{"compound": "WRh3", "space_group": "P63/mmc", "method": "r2SCAN", "dν/dP of the highest-wavenumber mode [cm-1/GPa]": 1.9, "Grüneisen parameter γi of the highest-wavenumber mode": 2.43, "smallest Gruneisen parameter of phonon modes at 50 cm-1 and above": 1.5, "bulk modulus [GPa]": 311}